Calculated properties

We ran DFT-r2SCAN on Zn$_7$MgO$_8$ in No. 216 and found that its energy of formation is -1.78 eV/atom.
We ran r²SCAN+rVV10 on BiTlSe$_2$ in No. 123 and found that its energy of formation is -0.34 eV/atom.
We ran r²SCAN+U on CuNbO3F in P-1 and found that its energy of formation is -2.38 eV/atom.
When PtLi$_2$Ge$_2$ in No. 141 is calculated with DFT-r2SCAN, the energy of formation is -0.53 eV/atom.